DFT results

| formula | symmetry | case | functional | remark | E(ε) − E(0) [meV atom⁻¹] | average in-plane normal stress (+ tensile, − compressive) [GPa] |
|---|---|---|---|---|---|---|
| monoclinic silica | P2₁/c, No. 14 | -2% biaxial strain in the (001) plane | SevenNet-0+D3(BJ) (machine-learned potential) | doubtful | 1.914 | -1.049 |
| monoclinic WAlO₄ | C2/m, No. 12 | +1% biaxial strain in the (100) plane | PET-MAD-S 1.6+D3(BJ) (machine-learned potential) | - | 2.760 | 4.294 |